- VCuBr2F in P2/m: LDA total magnetic moment per atom 0.60 μB/atom
- tetragonal ordered Cd0.5Zn0.5S in P-4m2, no. 115: PBE low-frequency dielectric constant 10.0
- YLuO3 in P63/mmc: PBE average volume per atom 14.9 Å³/atom
- tetragonal SiTi in I-4m2, no. 119, fixed SiGa cell: LDA mean density of states in a window of roughly ±0.2 eV centred on EF 0.419 states/eV per atom, mean Fermi velocity ⟨vF⟩ 3.825 10⁵ m/s